Q: What does r²SCAN with semicore states give for an O atom (bonded to 1 In and 2 Ga at 1.88 to 2.08 Å) in indium gallium oxide (amorphous, 1 In per 5 Ga) (pristine structure from quench run 8) (remark: such values missed their lab check; a learned potential made the glass)?
A: The ¹⁷O NMR quadrupolar coupling parameter C_Q is 6.17 MHz.

Task: estimate the r²SCAN+rVV10 result for the ligand transfer O* + SOBr2 → O-SOBr* + Br*, which hands Br to a top Mg atom (originally bonded to 5 O) on bare MgO(100) (1.41 nm² cell) (remark: not checked against measurements).
Answer: adsorption energy before reaction (negative if bound) -1.81 eV

Task: estimate the r²SCAN+rVV10 result for (001)-oriented polar orthorhombic HfO2 (space group Pca2_1) between short-circuited titanium-terminated TiN(111) electrodes (8 cation planes thick, rock-salt TiN strained to fit the film, abrupt single-domain model, polarization counted from cubic fluorite, with 1/2 O removed and 1/2 F added for each outermost cation at its top interface, polarized toward the top interface) (remark: not checked against measurements).
Answer: change in conduction band offset at the top electrode relative to the stoichiometric interface -0.29 eV

Q: What does DD-RSH-CAM give for Sn substituting for Mg in normal spinel MgAl2O4?
A: The ZPL position for hole capture by a center of charge +1 is 5.67 eV, the structural relaxation energy after a defect of charge +1 captures a hole is 1.45 eV, the mean energy of the phonons coupled to hole capture by a centre of charge +1 is 89 meV, the HR factor S, lower limit (h⁺ capture, charge state +1) is 16.4, the crossing-point barrier for nonradiative multiphonon hole capture by the center in charge state +1 is 3.05 eV and the emission maximum assuming radiative hole capture by a center of charge +1 is 4.21 eV.

Task: estimate the harmonic transition-state theory on RPBE//rev-vdW-DF2 result for the surface reaction CH2CHCHCH2(ads) + O(ads) → CH2CHCHCH(ads) + OH(ads) on Rh(100).
Answer: lg(k_f/s⁻¹) at 200 °C, site-normalised, unit coverages 0.7, lg(k_f/s⁻¹) at 300 °C, site-normalised, unit coverages 2.7, lg(k_f/s⁻¹) at 400 °C, site-normalised, unit coverages 4.1 and base-10 logarithm of the per-site reverse rate constant in s⁻¹ at 300 °C and unit coverages 3.0

Q: What does r²SCAN+rVV10 give for a parallel-plate capacitor of wurtzite-type Al0.67Sc0.33N(0001) with both Mo(110) plates grounded (8 cation planes thick, ordered alloy with zigzag chains of the rarer cation, bcc Mo strained to fit the film, abrupt single-domain model, polarized from bottom to top, with one N vacancy in the layer of cation plane 6 from the bottom, one per 83 Å², neutral cell, planes counted from the interface that the polarization points away from) (remark: not checked against measurements)?
A: The defect-induced band-edge shift in cation plane 1 (referenced to E_F) is -0.03 eV, the defect-induced band-edge shift in cation plane 2 (referenced to E_F) is -0.11 eV, the defect-induced band-edge shift in cation plane 3 (referenced to E_F) is -0.21 eV, the defect-induced band-edge shift in cation plane 4 (referenced to E_F) is -0.34 eV, the defect-induced band-edge shift in cation plane 5 (referenced to E_F) is -0.44 eV and the defect-induced band-edge shift in cation plane 6 (referenced to E_F) is -0.55 eV.

Task: estimate the r²SCAN with a full core hole result for an O atom (neighbours Ga at 1.80 Å (which has 4 O), Zn at 1.89 Å (4 O), Zn at 1.95 Å (4 O)) in amorphous In-Ga-Zn-O (In:Ga:Zn = 1:3:6) (quenched sample no. 8, free of defects, convolved with a 1 eV broadening function, energies calibrated on the observed peak of ZnO) (remark: such values missed their lab check; a learned potential made the glass).
Answer: position of the 5th of 5 absorption peaks at the O K edge 545.9 eV

Q: What does hybrid DFT (HSE06) give for Ir on Mo's site in 2H-MoTe2 (P63/mmc)?
A: The ZPL position for hole capture by a center of charge -1 is 0.82 eV, the structural relaxation energy after a defect of charge -1 captures a hole is 0.19 eV, the mean energy of the phonons coupled to hole capture by a centre of charge -1 is 11 meV, the HR factor S, lower limit (h⁺ capture, charge state -1) is 17.1, the crossing-point barrier for nonradiative multiphonon hole capture by the center in charge state -1 is 0.50 eV and the emission maximum assuming radiative hole capture by a center of charge -1 is 0.62 eV.

Task: estimate the LDA on r²SCAN+rVV10 geometries result for a shorted capacitor of polar (Pca21) ZrO2 (001) between Mo(110) electrodes (8 cation planes thick, bcc Mo strained to fit the film, abrupt single-domain model, polarization counted from cubic fluorite, with 1/2 O removed and 1/2 F added for each outermost cation at its top interface, at the top electrode) (remark: the same calculation in r2SCAN+rVV10 missed its lab check; includes any change in the interface's bonding).
Answer: Φ_n(P away from electrode) − Φ_n(P toward electrode) -0.19 eV

Task: estimate the rev-vdW-DF2 result for the reaction MoOCl4(g) + 4/3 NH3(g) → Mo(s) + 1/6 N2(g) + NO(g) + 4 HCl(g) (remark: this method missed its lab check, putting depositions too far uphill).
Answer: electronic energy change of the reaction, ΔE 5.29 eV, reaction free energy at 200 °C with each gas at 1 bar 3.04 eV, reaction free energy at 300 °C with each gas at 1 bar 2.65 eV and reaction free energy at 400 °C with each gas at 1 bar 2.27 eV

Q: What does HSE06-D3(BJ) on r²SCAN+rVV10 geometries give for a parallel GaSe bilayer along the AbbA BccB → AbbA CaaC sliding path (in-plane lattice strained +2% along both axes, site letters run upward, cations lowercase and anions uppercase) (remark: not checked against measurements)?
A: The shift in the vacuum electrostatic potential step, Δ(V_above − V_below) is 25.8 mV and the half the magnitude of the change in 2D out-of-plane polarization on switching is 0.114 pC/m.

Task: estimate the PBEsol on HSE06 geometries result for the Y-Y pair (Y_La–Y_La) in A-type La2O3 (charge -1, spin 1/2, about C1 symmetry, nucleus: La with 7 O at 2.31 to 2.77 Å, 6.65 Å from the atom with the most spin) (remark: the defect's images may have set the spin's place; the isotropic part lacks core polarization).
Answer: isotropic HFCC for lanthanum-139 13.7 MHz and anisotropic ¹³⁹La hyperfine coupling constant b (A∥ = a + 2b) -0.34 MHz

Task: estimate the LC-ωPBE-D3(BJ)/SMD//B3LYP-D4 result for the aqueous oxidation of the Si-Si bond of SiF3-Si(SiH3)2GeH3 (a cluster model of SiGe) by peracetic acid (3 further explicit waters, etchant at 1 mol/L, multistep oxidation) (remark: this method missed its lab check).
Answer: Gibbs energy of activation at 25 °C taken as the largest increase from the reactants or any preceding minimum 59.0 kJ/mol and common logarithm of the transition-state theory (TST) rate per bond per second in 1 molar etchant at 25 °C 2.5

Task: estimate the ωB97M-V//ωB97X-D3(BJ) result for the gas-phase dissociation Hf(OMe)3(OSiMe3)⁺ → Hf(OMe)3⁺ + OSiMe3 (remark: not checked against measurements).
Answer: dissociation energy at 0 K 3.10 eV

Q: What does BEEF-vdW on rescaled rev-vdW-DF2 geometries give for Ga-substituted NiAl(100) (Al-terminated, one Al → Ga, site depth 5.7 Å) (remark: the same calculation in rev-vdW-DF2 missed its lab check on pure metals; the clean slab may be magnetic)?
A: The energy change on replacing one aluminum atom with gallium drawn from gaseous GaH3 less 3/2 H2, the removed atom going to solid aluminum is -0.73 eV.

Task: estimate the RPBE//rev-vdW-DF2 result for Al(CH3)3* → Al(CH3)2* + CH3* on Al-terminated Al3Ti(110) with 3.6 CH3CH(CH3)O nm⁻² preadsorbed (1.4 nm² surface supercell) (remark: the saddle has no imaginary mode on a rigid slab; the layer rearranges into a higher form than its reference, and a lower one may exist).
Answer: apparent activation energy relative to the gas-phase reactant 2.15 eV